Simulation summary

With r2SCAN, we obtain for LuNb₃O₆ [Cm] a magnetic moment per atom of 0.0 μB per atom.

With r²SCAN+U, we obtain for Ba₈Cu₄(NO₄)(AsO₄)₇ [Pm] a magnetic moment per atom of 0.0 μB per atom.

Calculations on Lu₂HfS₅ [C2/m] with r²SCAN+D4 yield a magnetic moment per atom of 0.0 μB per atom.

With r²SCAN+rVV10, we obtain for Rb₄LiCuAl₂P₄ [Pmm2] a magnetic moment per atom of 0.0 μB per atom.

Calculations on NaPd8Se4Br8 [P-4m2] with r2SCAN yield a magnetic moment per atom of 0.0 μB per atom.

Calculations on Li3Ta5V3Fe3Co5Si8 [R3m] with r2SCAN yield a magnetic moment per atom of 0.0 μB per atom.

With PBEsol, we obtain for TaFe₂Be₃ [P6/mmm] a magnetic moment per atom of 0.0 μB per atom.

With r²SCAN+rVV10, we obtain for LiBaMgSiN₃ [C2/m] a magnetic moment per atom of 0.0 μB per atom.

Calculations on Nb₅Ge₄ [P1] with r2SCAN yield a magnetic moment per atom of 0.0 μB per atom.

With r²SCAN+rVV10, we obtain for Ru3Rh3Pt4Ge2 [P3m1] (remark: the magnetic order is undecided) a magnetic moment per atom of 0.2 μB per atom.

Calculations on YPt2Sn [P63/mmc] with r2SCAN yield a magnetic moment per atom of 0.0 μB per atom.

With r2SCAN, we obtain for Al₃₈VN₃₉ [Cm] (remark: the magnetic order is undecided) a magnetic moment per atom of 0.0 μB per atom.

With r²SCAN+rVV10, we obtain for Si₃SbBr [P3m1] a magnetic moment per atom of 0.0 μB per atom.

With r²SCAN+rVV10, we obtain for GeSi₄As [R3̄m] a magnetic moment per atom of 0.0 μB per atom.

Calculations on Ba₅Al₁₂SnO₂₄ [P3] with r2SCAN yield a magnetic moment per atom of 0.0 μB per atom.

With HSEsol, we obtain for RbPb₂₆Se₂₆F [R3m] a magnetic moment per atom of 0.0 μB per atom.

With r²SCAN+U, we obtain for La2CoTiO6 [P21/c] a magnetic moment per atom of 0.0 μB per atom.

Calculations on V₂Si₂O₈(OH)₂·H₂O [P1̄] with r²SCAN+U+rVV10 yield a magnetic moment per atom of 0.0 μB per atom.

With r²SCAN+rVV10, we obtain for AgCuZnSnTe4 [I-4] a magnetic moment per atom of 0.0 μB per atom.

Calculations on AgHg₂AlO₄ [P4̄2₁c] with r²SCAN+rVV10 yield a magnetic moment per atom of 0.0 μB per atom.

Calculations on Ni7PdAl2 [P4/m] with r2SCAN yield a magnetic moment per atom of 0.3 μB per atom.

Calculations on Ba₂BiO₂(PO₄) [Cmc2₁] with r2SCAN yield a magnetic moment per atom of 0.0 μB per atom.

With rev-vdW-DF2, we obtain for DyO(NO₃) [Aem2] (remark: 4f moments left out) a magnetic moment per atom of 0.0 μB per atom.

Calculations on Ba3Sr(O2)4 [Cmmm] with r²SCAN+rVV10 yield a magnetic moment per atom of 0.0 μB per atom.